When MgZn5Se4Te2 (space group P31m) is calculated with r2SCAN, the enthalpy of formation is -0.84 eV per atom. We ran r2SCAN on the (10-10) surface of Sc2CoAl3 (space group P6_3/mmc) (4.5 Å thick film) and found that its density of electronic states g(E) within roughly 0.2 eV on either side of the Fermi level is 0.995 states/eV per atom. When the (110) surface of NiMoO4 (space group Cmcm) (4.7 Å thick film) is calculated with optB88-vdW, the largest atomic spin magnetic moment is 1.496 Bohr magnetons. When a substitutional Lu impurity at the Ba site (8-fold site) in Ba3SiO5 (space group I4/mcm) (1 of 12 replaced) is calculated with BEEF-vdW (remark: doubtful: it includes the strain energy of another functional's geometry), the substitutional energy is 1.42 eV. When RbNiBr3 (space group P6_3/mmc) is calculated with r²SCAN+rVV10 (remark: not the ground state), the enthalpy of formation is -1.42 eV per atom. When the (100) surface of Au5Ag4 (space group I4/mmm) (17.3 Å thick film) is calculated with HSE06, the computed Eg is 0.00 eV. When the (010) surface of Cs2PdBi2 (space group Cmcm) (7.6 Å thick film) is calculated with r²SCAN+D3(BJ), the computed minimum direct band gap is 1.063 eV. We ran HISS on the (010) surface of NaTmS2O8 (space group P2_1/m) (6.9 Å thick film) and found that its E_vac − E_CBM is 3.72 eV. We ran EAM (force field) on the (001) surface of TiTa5W6 (space group Immm) (6.8 Å thick film) and found that its γ_surf is 2.29 J m-2. When Te substituting for P (site 2 of 6) in WMo3P6As2 (space group Cm) (1 in 18) is calculated with optB88-vdW, the density of electronic states g(E) within roughly 0.4 eV on either side of the Fermi level is 0.212 states/eV per atom. When Nb8RuAl3C4 (space group Imm2) is calculated with HSE06, the density of electronic states g(E) within roughly 0.4 eV on either side of the Fermi level is 0.305 states/eV per atom. When the (010) surface of laurionite-type HPbOI (6.3 Å thick film) is calculated with PBEsol, the computed Eg is 2.76 eV. When a neutral Cu vacancy defect in SrPtCuAs2 (space group P4/nmm) (30-atom supercell, referenced to the pure elements) is calculated with PET-OMAD-S (machine-learned potential), the formation enthalpy is 0.32 eV. We ran PBEsol+DMFT on a substitutional Te impurity at the Mg site (4-fold site) in majindeite (Mg2Mo3O8) (1 of 4 replaced) and found that its maximum long-time d-shell magnetic moment in the paramagnetic phase is 0.168 Bohr magnetons and its highest instantaneous on-site magnetic moment of the d electrons is 1.628 Bohr magnetons. When neutral Cu in an interstitial position in GaAl3B2P6 (space group C2) (36-atom supercell, referenced to the pure elements) is calculated with LDA (remark: doubtful: it includes the strain energy of another functional's geometry), the formation enthalpy is 1.67 eV. When La3FeAu (space group C2/m) is calculated with WC, the net magnetization is 0.28 μ_B/atom. We ran MACE-MPA-0 (machine-learned potential) on ordered AlAs0.75Sb0.25 (space group Pm) and found that its cell volume per atom is 24.8 Å³ per atom. When the (001) surface of Ti6Co5Cu (space group Immm) (12.5 Å thick film) is calculated with EAM (force field), the γ_surf is 1.71 J m-2. We ran PET-OMat-S (machine-learned potential) on RuCo4Ni3 (space group Pmm2) and found that its softest optical mode frequency at q = 0 (negative if unstable) is 75.22 1/cm. When In6AlGa3P2As8 (space group C2) is calculated with HSE06, the average distance between Al and its 4 nearest neighbours is 2.482 angstrom and the average distance between Ga and its 4 nearest neighbours is 2.472 angstrom. We ran HSE06 on a neutral Al vacancy defect in MgAl2GeN4 (space group I-42m) (40-atom host supercell) and found that its computed widest DOS gap near the Fermi level EF is 2.325 eV, its computed energy gap between occupied and unoccupied states is 1.074 eV, its total spin magnetic moment of the cell is 3 Bohr magnetons and its largest atomic spin magnetic moment is 0.534 Bohr magnetons. When substitutional As in bcc Au (1 of 32 replaced) is calculated with HSE06, the density of electronic states g(E) within roughly 0.4 eV on either side of the Fermi level is 0.259 states/eV per atom. We ran HSE06 on a (100) film of NbPt6Ni2 (about 11 Å thick (on the ordered crystal's own axes)) and found that its computed Eg is 0.00 eV. When MgHfZn2 (space group Fm-3m) is calculated with PBEsol, the cell volume per atom is 16.9 Å³ per atom. We ran r2SCAN on Hg substituting for B in chalcopyrite CuBSe2 (space group I-42d) (1 in 8) and found that its substitutional energy is 0.90 eV. When Mo2Mn2CrFe (space group C2/m) is calculated with MGGAC, the density of electronic states g(E) within roughly 0.4 eV on either side of the Fermi level is 1.187 states/eV per atom. When the (110) surface of Y3Pd2Al (space group P4/mmm) (9.8 Å film) is calculated with AM05 (remark: doubtful: it includes the strain energy of another functional's geometry), the γ_surf is 1.23 J m-2. When the (010) surface of ScWO4 (space group Cmmm) (3.5 Å thick film) is calculated with MS-PBEl, the E_vac − EF is 3.32 eV. When Ba2AuP (space group I4/mmm) is calculated with HSE06, the computed Eg is 1.04 eV. We ran BLYP on the (100) surface of Sr6MgAg (space group I4/mmm) (14.3 Å thick film) and found that its density of electronic states g(E) within roughly 0.2 eV on either side of the Fermi level is 0.910 states/eV per atom. When the (001) surface of TaAs2 (space group I4/mmm) (8.5 Å thick film) is calculated with r²SCAN+SOC (remark: doubtful: it includes the strain energy of another functional's geometry), the γ_surf is 0.43 J m-2. We ran HSE06 on the (10-10) surface of Mg3Ir2CuIn3 (space group P-62m) (13.2 Å thick film) (remark: doubtful) and found that its density of electronic states g(E) within roughly 0.2 eV on either side of the Fermi level is 0.344 states/eV per atom.